DFT results

compound & symmetry & case & theory & remark & result \\
\hline
conversion of Al(CH$_{3}$CH(CH$_{2}$)CH$_{3}$)2* and TiCl$_{4}$* to Al(CH$_{3}$CH(CH$_{2}$)CH$_{3}$)2Cl* and TiCl$_{3}$* on aluminum-terminated γ-TiAl(110) & - & - & harmonic transition-state theory on r2SCAN+rVV10//rev-vdW-DF2 & the same calculation in rev-vdW-DF2 missed its lab check on barriers; the energy of spin polarization is rev-vdW-DF2's; the program warned about an electronic state; a lower minimum lies just before the saddle; the slab's lower magnetic state isn't used & log10 k$_{fwd}$ (s⁻¹ per site, unit coverages) at 200 °C 7.3; log10 k$_{fwd}$ (s⁻¹ per site, unit coverages) at 300 °C 8.3; log10 k$_{fwd}$ (s⁻¹ per site, unit coverages) at 400 °C 8.9 \\
cyclo-C(CHC)CCCHCH adsorbed on Ru(10-15) & - & - & rev-vdW-DF2 & - & total net Bader charge summed over the adsorbate atoms -1.41 e; Δφ on adsorption at 1.35 nm² per adsorbate -0.35 eV; wavenumber of the stiffest harmonic adsorbate mode 3102 cm^-1 \\
3C-SiC & F-43m, No. 216 & complex of a Si-site vacancy and a C-site vacancy, 3C polytype, charge -1, spin 1/2, about Cs symmetry, nucleus: Si with 4 C at 1.83 to 1.91 Å, 1.83 Å from the atom with the most spin & DD-PBE0 on HSE06 geometries & - & net spin within the atom's Voronoi cell 0.007 electrons \\
gaseous GeH3I & - & name: iodogermane & ωB97M-V//ωB97X-D3(BJ) & not checked against measurements; probably a little low, as the bonds to iodine come out too short & anion vertical electron detachment energy (VEDE) 2.15 eV \\
bare Cu(111) & - & N atom (bonded to 3 Si, and to Cu of the surface) of intact adsorbed trisilylamine, coverage 1.14 per nm² & PBEsol ΔSCF on r2SCAN+rVV10 geometries & its lab check passed, but had no case like this & binding energy E$_{b}$ of the nitrogen 1s level with respect to the Fermi energy after calibration to one experimental line 397.94 eV \\
SiO$_{2}$/Si(001) stack (structure 2) & - & Si atom (bonded to 2 O at 1.60 to 1.62 Å, 1 H at 1.65 Å and 1 Si at 2.26 Å; bonded to the added H; 0.5 Å into the amorphous SiO2 from the interface) at interstitial H (charge +1; 0.2 Å into the Si from the interface) in a stack & hybrid DFT (HSE06) & one small model of the interface; includes a wider rearrangement of the stack; atoms move off their sites & ground-state Si partial charge from intrinsic atomic orbitals 1.27 e \\
reaction Ti(N(CH3)2)2* → Ti(N(CH3)2)* + N(CH3)2* on Si-terminated C49-TiSi2(021) (axes a < c < b) & - & - & rev-vdW-DF2 & this method puts whole depositions too far uphill & reaction energy for separately adsorbed reactants and products -0.30 eV \\
dissociative electron ionisation of an isolated TaO$_{2}$H molecule into TaO$_{2}$⁺, atomic hydrogen and 2 outgoing electrons & - & - & PBE0-D3(BJ)//ωB97X-D3(BJ) & not checked against measurements & 0 K thermochemical threshold energy 11.61 eV \\
Si–O bond-breaking reaction between H2O and the organosilicate low-k model compound Si(OSiH$_{3}$)$_{2}$(CH$_{3}$)-OSiH$_{3}$ in the aqueous phase & - & extra explicit H2O: 3, medium: pure water, mechanism: associative & LC-ωPBE-D3(BJ)/SMD//B3LYP-D4 & this method missed its lab check & Gibbs free energy of association of the separated reactants into the reactant complex at 25 °C 26.8 kJ mol⁻¹; first transition-state Gibbs energy referenced to infinitely separated reactants (silicon–oxygen bond formation and 2 hydrogen transfers, 25 °C) 112.1 kJ mol⁻¹; G$_{rel}$ of the 1st intermediate (adduct, T = 25 °C, referenced to separated reactants) 104.9 kJ mol⁻¹; free energy of intermediate 2 (an adduct) with respect to the isolated reactants at 25 °C 99.1 kJ mol⁻¹; free-energy change from the separated reactants to the third transition state at 25 °C (breaking of the Si-O bond and transfer of 3 H) 108.1 kJ mol⁻¹; relative Gibbs energy of the post-reaction complex (25 °C, separated reactants as zero) 29.0 kJ mol⁻¹ \\
amorphous InGaZnO4 (cooled at 270 K/ps) & - & In atom (bonded to 4 O and 1 H; to 5 O without the defect; 1.94 Å from the defect) at an O vacancy holding one H (charge +1; as H on metal; the missing O was bonded to 2 In and 1 Ga; nearest metals Ga at 1.5 Å, In at 2.2 Å, In at 2.7 Å, Ga at 3.5 Å and Ga at 3.6 Å) & DFT (r2SCAN) & such values missed their lab check, which had only other elements; a learned potential made the glass & C_Q(¹¹⁵In) -120 MHz; EFG asymmetry parameter η 0.83 \\
rock salt GaN with compensating vacancies on 2.08% of the cation sites and compensating vacancies on 2.08% of the N sites & - & stress-free, Ga47N47 cell & r2SCAN+rVV10 & the same calculation in HSE06 missed its lab check & computed band gap (counting any defect levels) 1.07 eV \\
diamond-cubic Ge & - & complex of a F interstitial defect and a vacancy, N↑ − N↓ equivalent to 1 μB at q = 0 and 2 μB at q = -1 & DFT (r2SCAN) & the spin is unsure; depends on the cell's size & ΔQ (0/-1) 2.15 amu^½ Å; maximum ionic displacement between the 0 and -1 charge states 0.10 angstrom \\
IrAl & Pm-3m, No. 221 & Sc substituting for Al at the (110) antiphase boundary, shift vector 1/2[1-11], laterally offset from the ideal fault structure & DFT (r2SCAN) & - & Bader charge on Sc at the site closest to the fault plane 1.59 e; distance between scandium and its closest atom, for Sc on the site nearest the fault plane 2.62 angstrom; Bader charge of Sc far from the fault 1.59 e; nearest-neighbor distance of Sc far from the fault 2.649 angstrom; relaxation volume Ω$_{rel}$ in the bulk-like region distant from the fault 5.7 Å³ \\
β-Ga$_{2}$O$_{3}$ & C2/m, No. 12 & Ga-site Au, octahedrally coordinated Ga site, q = +2, defect density 1e20 cm⁻³, without phonon-carrier scattering, orientation-averaged & PBEsol (partly with r2SCAN force constants) + T-matrix and Boltzmann transport & the same calculation in r2SCAN missed its lab check on dopants that give free carriers; the defect's scattering is probably a little low; probably a little high, from the phonon mesh & suppression of the phonon thermal conductivity at 300 K 16 %; Δ(1/κ) at 300 K 11 m K/kW \\
RuAl & Pm-3m, No. 221 & off-stoichiometric, +0.2 at.% Al & RPBE + dilute-defect thermodynamics & the same calculation in r2SCAN missed its lab check on diffusion in compounds; a lower path may exist; uses lower magnetic states in which it wasn't relaxed & Q$_{eff}$ for diffusion via divacancies at 300 °C, E$_{f}$ + E$_{m}$ 5.59 eV; apparent activation energy for interstitial-mediated diffusion at 300 °C, Al interstitial, formation plus migration 4.88 eV \\
additional palladium atom in the amorphous WN matrix & - & geometry-optimized from the largest cavities, site average & PBEsol on r2SCAN geometries & not checked against measurements; a learned potential made the glass; the glass settled further at some sites & dissolution energy relative to bulk Pd 0.54 eV \\
shorted MIM capacitor with a wurtzite AlN(0001) layer and SrMoO$_{3}$(001) electrodes (SrO termination) & - & 8 cation planes thick, cubic perovskite SrMoO3 strained to fit the film, single domain & LDA on r2SCAN+rVV10 geometries & the same calculation in HSE06 missed its lab check; an electrode reconstructed; an interface reacted; sensitive to spin & electron Schottky barrier height with polarization pointing away from the interface 3.65 eV; electron injection barrier at the electrode to which the polarization points 0.36 eV; hole injection barrier at the electrode from which the polarization points away 0.55 eV; Schottky barrier for holes Φ$_{Bp}$ (P toward the contact) 3.84 eV \\
NiAl(110) slab with one Cu atom substituted at the Al site 4.2 Å below its Al/Ni-terminated surface & - & - & RPBE on rescaled rev-vdW-DF2 geometries & the same calculation in rev-vdW-DF2 missed its lab check on pure metals & E$_{f}$(Cu_Al) with respect to solid Cu and Al 1.05 eV \\
hydroxylated (0001) surface of α-Al$_{2}$O$_{3}$ with a bridging OH density of 15.3 nm⁻² & - & surface O atom (bonded to H and Al, and to Si of the adsorbate; donating an H bond to O; 0.3 Å above the adsorbate-free surface's top heavy atom) beside intact adsorbed SiF4, surface concentration Γ = 0.73 nm⁻² & PBEsol ΔSCF on r2SCAN+rVV10 geometries & its lab check passed, but had no case like this; a bond of the surface opens & binding energy E$_{b}$ of the oxygen 1s level with respect to the vacuum level of the surface without adsorbates (calibrated to one measured line) 537.13 eV; O 1s CLS relative to the substrate component 2.79 eV \\
gaseous thiophene⁺ & - & doublet, cation of: thiophene & ωB97X-D3(BJ) & - & minimum Hirshfeld group charge q(CH) 0.14 e; Hirshfeld charge of the most positive CH group 0.21 e; stockholder (Hirshfeld) charge on S 0.31 e; lowest Hirshfeld spin population among the CH groups 0.09; highest Hirshfeld spin population among the CH groups 0.40; Hirshfeld N$_{α}$ − N$_{β}$ for the S atom 0.01 \\
h-BN & P6$_{3}$/mmc, No. 194 & Fe interstitial defect & r2SCAN+rVV10 with HSE06 band edges & a lower state may be missing; less sure for a partly filled d or f shell; the host's gap may be too narrow & E(0/+1) - E$_{VBM}$ 2.99 eV; E$_{CBM}$ - E(0/+1) 2.52 eV \\
SiH$_{3}$I/Mo$_{3}$Si(110) (Si-terminated) & - & - & detailed balance with unit sticking on r2SCAN+rVV10//rev-vdW-DF2 & the same calculation in rev-vdW-DF2 missed its lab check on binding energies; some starts fell apart, so it may be short-lived & log10 k$_{des}$(200 °C) in s⁻¹ -2.2; log10 k$_{des}$(300 °C) in s⁻¹ 1.2; log10 k$_{des}$(400 °C) in s⁻¹ 3.5 \\
In-Ga-Zn oxide (amorphous, 1:1:2 metal atomic ratio) & - & O atom (neighbours Zn at 1.95 Å (which has 4 O), Zn at 1.99 Å (4 O), In at 2.18 Å (5 O), In at 2.40 Å (5 O); 2.5 Å from the defect) at interstitial H (charge 0; as H on metal; nearest metals Zn at 1.7 Å, Zn at 1.7 Å, Ga at 2.7 Å, Zn at 3.1 Å and In at 3.2 Å) & DFT (r2SCAN) & a learned potential made the glass; the structure isn't a minimum in HSE06; this form is never the stable one in HSE06 & local s spin magnetization inside the PAW sphere 0.003 electrons; p-projected spin density integrated over the atomic PAW sphere 0.089 electrons \\
In-Ga-Zn oxide (amorphous, 4:1:1 metal atomic ratio) & - & O atom (bonded to 4 In; to 3 In without the defect; 2.35 Å from the defect) at interstitial H (charge -1; as a hydroxyl; nearest metals In at 2.4 Å, In at 2.5 Å, In at 2.8 Å, In at 2.9 Å and In at 2.9 Å) & LAK on r2SCAN geometries & such values missed their lab check; a learned potential made the glass; it may ionize in a larger cell; metals trap two of the electrons, and in HSE06 such forms are almost never as stable as charge +1; includes a lasting rearrangement of the glass & electric quadrupole coupling constant C_Q of the O-17 nucleus -1.24 MHz \\